Simulation summary

indium zinc oxide (amorphous, 1 In per 2 Zn), O atom (bonded to 1 In and 3 Zn; to 2 In and 2 Zn without the defect; 1.88 Å from the defect) at an O vacancy holding one H (charge +1; as H on metal; the missing O was bonded to 3 In and 2 Zn; nearest metals Zn at 1.9 Å, In at 2.1 Å, In at 2.5 Å, In at 2.7 Å and Zn at 2.7 Å) by r2SCAN (remark: not checked against measurements; a learned potential made the glass; without the cell's charged background, about 0.2 eV higher per unit of positive charge; with the core hole its sign may differ) → initial-state O 1s binding-energy shift (relative to its element's mean in the defect-free film) 0.12 eV, initial-state O 1s binding-energy shift (relative to the same atom without the defect) 0.21 eV
isolated Hf atom on TiN(111) precovered with 1 ML of NH at the next-layer N positions by r²SCAN+rVV10 (remark: this method missed its lab check on barriers; the adatom is metastable, as it's lower once it enters or rearranges the surface; it has partly or wholly broken a bond of the surface; an idealized termination) → hopping diffusion barrier in the easiest direction 1.554 eV
reaction Rh(C2H4)2(acac)* → Rh(C2H4)(acac)* + C2H4* on Rh(211) precovered with 4.5 Si per nm², 1.78 nm² cell, acac: acetylacetonate by RPBE//rev-vdW-DF2 → activation barrier from the adsorbed reactant 0.89 eV, energy of the transition state relative to the gas-phase reactant 0.98 eV
BN (F-43m), interstitial As, in the lowest form on its migration path by PBEsol (remark: a rival form or path lies close; not checked against measurements) → relaxation volume (charge -1, Fermi level at the valence band top) 23.8 Å³, relaxation volume (charge -1, Fermi level at the conduction band bottom) 23.3 Å³
cleavage of Si2H6* into SiH3SiH2* + H* on a NiSi2(111) slab terminated by Si and pre-covered by 5.2 CH2CHCH2 per nm², 1.15 nm² cell by harmonic transition-state theory on RPBE//rev-vdW-DF2 (remark: the surface itself rearranges; the layer rearranges into a lower form than its reference; the layer has a lower arrangement that the search missed; counts from the reactant's rearranged layer; the search may have missed a lower arrangement of the layer; the reactant is unbound in this method, so this means little) → log10 of the forward rate constant in s⁻¹ (200 °C) -7.9, log10 of the forward rate constant in s⁻¹ (300 °C) -4.3, log10 of the forward rate constant in s⁻¹ (400 °C) -1.8
indium gallium oxide (amorphous, 1 In per 2 Ga), Ga atom (neighbours O at 1.82, 1.86, 1.88 and 1.88 Å; nearest metal Ga at 2.98 Å), defect-free, quenched sample 5 by r²SCAN ΔSCF (remark: not checked against measurements; a learned potential made the glass) → core-level Ga 2p binding-energy shift (relative to its element's mean in the defect-free film) -0.07 eV
the reaction Al(CH3)2Cl* → Al(CH3)Cl* + CH3* on Al/Rh-terminated RhAl(110) precovered with 7.9 CH3 per nm², 1.01 nm² cell by rev-vdW-DF2 (remark: this method missed its lab check on clean surfaces' barriers) → activation barrier from the adsorbed reactant 2.47 eV, energy of the transition state relative to the gas-phase reactant 1.88 eV
monoclinic (P21/c) HfO2 with Lu on 6.25% of the cation sites and compensating vacancies on 1.56% of the O sites, clamped to the polar phase's (111) plane at 0% biaxial strain, in its own lowest orientation, one quasi-random Hf30Lu2O63 cell by HSE06 on r²SCAN+rVV10 geometries (remark: not checked against measurements; the monoclinic phase is strongly distorted) → highest filled level relative to the polar Pca21 film's (aligned at the anions) -0.10 eV, lowest empty level relative to the polar Pca21 film's (aligned at the anions) 0.24 eV